Computed values

| Formula | Space group | Theory | Formation energy [eV per atom] |
|---|---|---|---|
| strontium nickel tin oxide SrNi<sub>3</sub>Sn<sub>4</sub>O<sub>12</sub> | Im-3, No. 204 | PBE+U | -1.9 |
| Tb5Ni2In4 | Pbam | PBE | -0.5 |